Computed values

Crystal  System  Functional  Remark  Reaction energy of filling the O vacancy (negative if favourable) (from ½N2, charge 0 when empty and -1 when filled, Fermi level at the conduction band minimum) [eV]  Reaction energy of filling the O vacancy (negative if favourable) (from ½N2, charge +2 when empty and -1 when filled, Fermi level at the conduction band minimum) [eV]
substitutional nitrogen impurity (N_O) in low-density (4.75 g cm⁻³) amorphous InGaZnO4  on O site, pre-defect bond distances to Ga/Zn/Zn = 1.80/1.91/2.10 Å  r²SCAN  a learned potential made the glass; not checked against measurements, and a related check on crystals missed; one site in one model  0.71  -0.88